PBE predicts that rhombohedral CNNbTi (#160) has a density of states within about 0.2 eV of the Fermi energy of 0.356 states/eV per atom.
MEAM (force field) predicts that orthorhombic Co₂FeMnNi₄ (#25) (-1% uniaxial deformation along [100]) has a strain-induced change in total energy of 0.491 meV atom⁻¹ and a uniaxial stress σ (positive in tension) of -1.389 GPa.
SevenNet-l3i5 (machine-learned potential) gives monoclinic Ge₃Ni₅Pt₃Si₅ (#6) a frequency of the lowest Γ-point optical mode (negative values denote imaginary frequencies) of 47.24 cm^-1.
PBE+D4 predicts that AlB3As4 (Imm2) (remark: doubtful: it includes the strain energy of another functional's geometry) has a formation energy of 0.60 eV/atom.
PBEsol predicts that tetragonal BO₄Sb (#141) has an elastic tensor component C13 of 161.1 GPa, an elastic tensor component C33 of 588.2 GPa, an elastic tensor component C44 of 135.8 GPa, a ν_VRH of 0.262, an aggregate compressional wave velocity VP of 8.180 km s⁻¹ and a shear sound speed (polycrystalline) of 4.646 km s⁻¹.
PBE predicts that W4S3Se5 (P3m1) (P3m1 order with 25% unlike pairs) (remark: doubtful: it includes the strain energy of another functional's geometry) has a formation energy of -0.65 eV/atom.
r2SCAN gives LiPt2Sn (P63/mmc) (+0.75% biaxial strain in the (0001) plane) an out-of-plane strain ε⊥ for the (0001) orientation of -0.847 %.
vdW-DF-C09 gives tetragonal C₅GeSi₄ (#119) an atomic volume of 10.9 Å³ per atom.